Computed values

Calculations on NaTl3Br4 [Cmmm] (+2% uniaxial strain along [010]) with r2SCAN meta-GGA yield a largest Na–ligand distance in the first coordination shell of 3.159 angstrom and a mean transverse strain ε_trans of -0.278 %.
Calculations on Rb2Na2MgZn3As4 [Fmm2, No. 42] (under 3 GPa) with HSE06 hybrid DFT yield a largest Na–ligand distance in the first coordination shell of 3.186 angstrom and a dilatation ΔV/V of -9.583 %.
Calculations on NaLiSrBr4 [Cm, No. 8] (under 1 GPa) with HSE06 hybrid DFT yield a largest Na–ligand distance in the first coordination shell of 2.913 angstrom and a dilatation ΔV/V of -7.032 %.
Calculations on Na2BeGeSe3S [P1, No. 1] (ε_biax = -0.75% in the (001) plane) with r2SCAN meta-GGA yield a largest Na–ligand distance in the first coordination shell of 2.955 angstrom and an ε_⊥ (normal to the (001) plane) of 0.651 %.
Calculations on RbNa2H3 [Immm] with HSE06 hybrid DFT yield a largest Na–ligand distance in the first coordination shell of 2.388 angstrom.
Calculations on Na2InGaH4 [Amm2, No. 38] with r2SCAN meta-GGA yield a largest Na–ligand distance in the first coordination shell of 2.610 angstrom.